Compound & System & Method & Remark & Transition level below conduction band (+1/-1) [eV] \\
\hline
amorphous InGaZnO$_4$ with one O atom replaced by N & local environment of the original O: three Zn–O bonds (1.92, 1.95, 2.22 Å), one In–O bond (2.09 Å) & r²SCAN & a learned potential made the glass; not checked against measurements, and a related check on crystals missed; the RPA puts such levels lower in energy; one site in one model & 0.58 \\